An O atom (bonded to 2 Ga and 1 Zn; 3.86 Å from the defect) at an O vacancy holding one H (charge -1; as H on metal; the missing O was bonded to 2 Ga and 1 Zn; nearest metals Ga at 1.8 Å, Zn at 2.0 Å, Ga at 2.4 Å, Zn at 2.5 Å and Zn at 3.1 Å) in amorphous In-Ga-Zn oxide (In:Ga:Zn = 1:3:6) was studied in LAK on r2SCAN geometries (remark: such values missed their lab check; a learned potential made the glass; it may ionize in a larger cell; metals trap two of the electrons, and in HSE06 such forms are almost never as stable as charge +1), where its ¹⁷O quadrupole coupling constant (C_Q) equals 5.13 MHz. the vapor-phase ligand metathesis of SiHCl₃ with SiH₂I₂ giving SiHCl₂I and SiH₂ClI was studied in PW6B95-D3(BJ)//ωB97X-D3(BJ) (remark: not checked against measurements), where its enthalpy of the singlet transition state relative to the separated reactants at 298 K equals 150.7 kJ/mol. Within PBEsol (partly with r2SCAN force constants) + T-matrix and Boltzmann transport, the point defect Hᵢ in B1 MgO (charge -1, no free-carrier scattering, 1e20 defects/cm³) (remark: the same calculation in r2SCAN missed its lab check on dopants that give free carriers; the defect's scattering is probably a little low) is found to have an average defect scattering rate of 2 THz phonons from the force-constant difference alone of 8.0 ns⁻¹, an average defect scattering rate of 3 THz phonons from the force-constant difference alone of 48 ns⁻¹, an average defect scattering rate of 4 THz phonons from the force-constant difference alone of 130 ns⁻¹, an average defect scattering rate of 6 THz phonons from the force-constant difference alone of 280 ns⁻¹, an average defect scattering rate of 8 THz phonons from the force-constant difference alone of 130 ns⁻¹ and an average defect scattering rate of 12 THz phonons from the force-constant difference alone of 150 ns⁻¹. Within hybrid DFT (HSE06), V_O containing one H in amorphous In_2Ga_1Zn_1O_x (mean over 3 sites with 1 In + 1 Ga + 1 Zn around the site) (remark: a learned potential made the glass; not checked against measurements) is found to have a minimum barrier for a single hop converting M–H to hydroxyl, q = +1 of 1.50 eV. Within r2SCAN+rVV10, polar orthorhombic (space group No. 29) ZrO₂ with Si on 6.25% of cation sites and uncompensated V_O on 1.56% of the O sublattice (stress-free, one quasi-random Zr30Si2O63 cell) is found to have an average Z*_Born(Si) of 4.15 e, an average Z*_Born(Zr) of 5.27 e and an average Z*_Born(O) of -2.64 e. Within dielectric-dependent range-separated hybrid r2SCAN, interstitial S inside the layer in free-standing monolayer 2H-MoS2 (remark: the same atoms are lower as another defect; such values missed their lab check) is found to have a (2+/+) thermodynamic transition level above the valence band edge of 0.32 eV, a (2+/+) thermodynamic transition level below the conduction band edge of 2.43 eV, a defect level ε(+2/+1) with respect to the vacuum level of -6.34 eV, a (+/0) thermodynamic transition level above the valence band edge of 0.96 eV, a (+/0) thermodynamic transition level below the conduction band edge of 1.80 eV and a defect level ε(+1/0) with respect to the vacuum level of -5.70 eV. Within DFT (r2SCAN), B on Ga's site next to F on N's site in wurtzite GaN [P63mc] (charge +2, Cs symmetry, local vibrational mode: the 6th highest of 9, mostly of atoms other than the defect's B and F, in a phonon gap) is found to have a mode kinetic energy fraction on N at 1.52 Å from the defect's B of 0.43 and a mode kinetic energy fraction on N at 1.53 Å from the defect's B of 0.40. a short-circuited W(110)/Hf₀.₅Zr₀.₅O₂(001)/W(110) capacitor with a polar Pca2_1 film (8 cation planes thick, ordered alloy, bcc W strained to fit the film, abrupt single-domain model, polarization counted from cubic fluorite, with Al in place of all the outermost cations and 1/2 O removed for each outermost cation at its top interface, polarized toward the top interface) was studied in PBEsol on r2SCAN+rVV10 geometries (remark: the same calculation in HSE06 missed its lab check), where its n-type Schottky barrier with polarisation pointing away from the interface equals 1.36 eV, its electron injection barrier at the electrode to which the polarization points equals 1.25 eV, its Φ_p (P pointing away from the interface) equals 2.69 eV and its E_F − E_V at the interface that the polarisation points towards equals 2.80 eV. the (314̄2) twin boundary in A3 Re was studied in DFT (r2SCAN) (remark: not checked against measurements), where its ideal brittle fracture energy of the perfect lattice on the GB planes equals 7.20 J/m^2. Within PBEsol ΔSCF on r2SCAN+rVV10 geometries, a Cl atom (in Cl3Si; bonded to Si, and to Ti of the surface; one of 2 alike) of reacted SiCl4 (split into Cl3Si (on Si and Ti) and Cl (on Ti)) on clean C54-TiSi₂(001) (coverage 0.64 per nm²) (remark: its lab check passed, but had no case like this; the thin slab distorts; the surface is metastable, as it has a lower form; other products may be lower) is found to have a Cl 2p3/2 core-level binding energy (CLBE, Fermi-level reference, aligned to one measured peak) of 200.09 eV. The band of the antisymmetric C-H stretch of CH3 bonded to O (4 modes per cell) at the reacting site after the step O-H* + Si(nPr)(OMe)3 → O-Si(nPr)(OMe)2* + MeOH on a-SiO₂ with 4.1 surface OH sites per nm² (1.5 nm² cell) was studied in r2SCAN+rVV10 (remark: one small patch, and a learned potential made the glass; the product may have lower forms), where its average length of the bonds undergoing the stretching vibration equals 1.092 Å and its Cartesian interatomic force constant along the bond equals 30.4 eV/Å². Ir on Zr's site in monoclinic ZrO2 [P21/c] (in its lowest form at each charge) was studied in hybrid DFT (HSE06) (remark: the supercell may bias an open shell's anisotropy; not checked against measurements), where its hydrostatic strain-induced shift in formation energy for charge state q = 0 at ΔV/V = -1.5% equals -30 meV, its hydrostatic strain-induced shift in formation energy for charge state q = 0 at ΔV/V = +1.5% equals 37 meV, its formation energy at -2% (001) biaxial strain relative to the unstrained crystal, q = 0 equals -238 meV, its formation energy at +2% (001) biaxial strain relative to the unstrained crystal, q = 0 equals 173 meV, its ΔE^f (q = 0, σ ∥ [100], ε = -1%) equals 0 meV and its ΔE^f (q = 0, σ ∥ [100], ε = +1%) equals 4 meV.